When the bismuth telluride Bi2Te3 (Pnma, No. 62) is calculated with r²SCAN+D3(BJ), the maximum zone-centre phonon frequency ω_max of the modelled cell is 148.2 cm-1.

When C1 N2 Ni1 (P-6m2, No. 187) (pressurized to 16 GPa) is calculated with DFT (PBEsol), the maximum zone-centre phonon frequency ω_max of the modelled cell is 2006 cm-1 and the maximum atom-resolved spin moment is 0.000 Bohr magnetons.

We ran HSE06+D3 on Se (C222_1, No. 20) and found that its maximum zone-centre phonon frequency ω_max of the modelled cell is 303.6 cm-1.

We ran PBEsol+D3(BJ) on the sodium barium strontium arsenide Na2BaSrAs2 (P-4m2, No. 115) and found that its maximum zone-centre phonon frequency ω_max of the modelled cell is 188.1 cm-1.

When As1 Si1 (R-3m, No. 166) is calculated with r²SCAN+D3(BJ), the maximum zone-centre phonon frequency ω_max of the modelled cell is 534.2 cm-1.

We ran DFT (PBEsol) on Rb2CrF5 (P4/mmm) (+1.5% biaxial strain in the (001) plane) and found that its maximum zone-centre phonon frequency ω_max of the modelled cell is 608.8 cm-1, its maximum atom-resolved spin moment is 2.463 Bohr magnetons, its total energy per atom referenced to zero strain is 1.133 meV per atom and its average in-plane stress (tensile positive) is 0.631 GPa.

When the magnesium scandium hafnium oxide MgSc2HfO6 (R3, No. 146) is calculated with HSE06 hybrid DFT, the maximum zone-centre phonon frequency ω_max of the modelled cell is 680.5 cm-1.

We ran r2SCAN meta-GGA on the potassium lithium copper selenide KLiCu2Se2 (C2/m, No. 12) and found that its maximum zone-centre phonon frequency ω_max of the modelled cell is 286.0 cm-1.

When the calcium gold arsenide CaAuAs (Cmcm, No. 63) is calculated with r2SCAN meta-GGA, the maximum zone-centre phonon frequency ω_max of the modelled cell is 220.8 cm-1.

We ran HISS on Ba2 Cl1 Cu1 O2 (R-3m, No. 166) and found that its maximum zone-centre phonon frequency ω_max of the modelled cell is 652.8 cm-1.

When As5 B1 Ga1 In3 (Cm, No. 8) is calculated with r2SCAN meta-GGA, the maximum zone-centre phonon frequency ω_max of the modelled cell is 588.8 cm-1 and the mixing energy relative to GaB4As5 and GaIn4As5 in the Cm structure is 102.1 meV per atom.

We ran HSE06 hybrid DFT on Be2 P3 Sb1 Si2 (C2, No. 5) and found that its maximum zone-centre phonon frequency ω_max of the modelled cell is 589.8 cm-1.

When the cadmium zinc sulfide CdZn2S3 (Cc, No. 9) is calculated with DFT (PBEsol), the maximum zone-centre phonon frequency ω_max of the modelled cell is 328.6 cm-1.

When Cd1 Mg2 S2 Se4 Zn3 (P1, No. 1) is calculated with HSE06 hybrid DFT, the maximum zone-centre phonon frequency ω_max of the modelled cell is 345.6 cm-1 and the mixing energy relative to MgCd2SSe2 and MgZn2SSe2 in the Cmc21 structure is 3.641 meV per atom.

We ran r2SCAN meta-GGA on the manganese zinc cobalt selenide MnZn2CoSe4 (P-42m, No. 111) (remark: doubtful: the cells may be in different spin or electronic states, so their differences needn't come from the stated change) and found that its maximum zone-centre phonon frequency ω_max of the modelled cell is 254.9 cm-1, its maximum atom-resolved spin moment is 4.290 Bohr magnetons and its mixing energy relative to MnCo3Se4 and MnZn3Se4 in the P-43m structure is 39.13 meV per atom.

When the cesium rubidium sodium arsenide CsRb2Na3As2 (R-3m, No. 166) is calculated with HSE06 hybrid DFT, the maximum zone-centre phonon frequency ω_max of the modelled cell is 271.8 cm-1.

When As1 I2 Sb1 Te2 (Pm, No. 6) is calculated with DFT-LDA, the maximum zone-centre phonon frequency ω_max of the modelled cell is 200.7 cm-1.

When ordered Ga0.25Sc0.75N (C2/m, No. 12) is calculated with MACE-MPA-0 (machine-learned potential), the maximum zone-centre phonon frequency ω_max of the modelled cell is 617.1 cm-1.

We ran rigid-ion Morse (force field) on the barium zirconium tin oxide Ba2ZrSnO6 (R-3, No. 148) and found that its maximum zone-centre phonon frequency ω_max of the modelled cell is 875.1 cm-1.

When ScAlN2 (Cmmm) is calculated with DFT (PBEsol), the maximum zone-centre phonon frequency ω_max of the modelled cell is 770.7 cm-1.

When the magnesium gallium phosphide MgGaP (P4/nmm, No. 129) is calculated with PET-OMAD-S (machine-learned potential), the maximum zone-centre phonon frequency ω_max of the modelled cell is 355.2 cm-1.

When Rb2Au2SeS (Amm2) is calculated with r2SCAN meta-GGA, the maximum zone-centre phonon frequency ω_max of the modelled cell is 321.8 cm-1.

When ScAl3N4 (Amm2) is calculated with PET-OMat-S+D3(BJ) (machine-learned potential), the maximum zone-centre phonon frequency ω_max of the modelled cell is 798.0 cm-1.

We ran r2SCAN meta-GGA on Ga3AlAsSb2P (Pm) and found that its maximum zone-centre phonon frequency ω_max of the modelled cell is 407.3 cm-1 and its mixing energy relative to Ga3AlAsSb3 and Ga3AlAsP3 in the Pmm2 structure is 19.33 meV per atom.

We ran PET-OMat-S (machine-learned potential) on ZrPdLi (Fmm2) and found that its maximum zone-centre phonon frequency ω_max of the modelled cell is 447.6 cm-1.

When Ca2VI6 (P-31m) is calculated with HSE06+D3, the maximum zone-centre phonon frequency ω_max of the modelled cell is 209.1 cm-1 and the maximum atom-resolved spin moment is 2.684 Bohr magnetons.

We ran r2SCAN meta-GGA on C1 Ge5 Si6 (P31m, No. 157) and found that its maximum zone-centre phonon frequency ω_max of the modelled cell is 671.0 cm-1 and its mixing energy relative to SiC and SiGe in the P63mc structure is 120.5 meV per atom.

When intermetallic Hf2Zr4Ni5Ru (I4mm, No. 107) is calculated with SevenNet-l3i5 (machine-learned potential), the maximum zone-centre phonon frequency ω_max of the modelled cell is 198.7 cm-1.

We ran HSE06+D3 on Ge1 O8 Se2 (C2/m, No. 12) (remark: doubtful: it relaxed to a cell whose proportions differ from the given one's by over 8%) and found that its maximum zone-centre phonon frequency ω_max of the modelled cell is 1044 cm-1.

We ran HSEsol on rock-salt PbSe (Fm-3m, No. 225) and found that its maximum zone-centre phonon frequency ω_max of the modelled cell is 154.3 cm-1.

We ran r2SCAN meta-GGA on Cl6 Cs1 Ge1 K1 (F-43m, No. 216) and found that its maximum zone-centre phonon frequency ω_max of the modelled cell is 305.1 cm-1 and its mixing energy relative to K2GeCl6 and Cs2GeCl6 in the I4/m structure is 8.644 meV per atom.

We ran r2SCAN meta-GGA on Sc4Fe3Ru (Im-3m) (remark: doubtful) and found that its maximum zone-centre phonon frequency ω_max of the modelled cell is 253.8 cm-1 and its mixing energy relative to ScFe and ScRu in the Pm-3m structure is 3.443 meV per atom.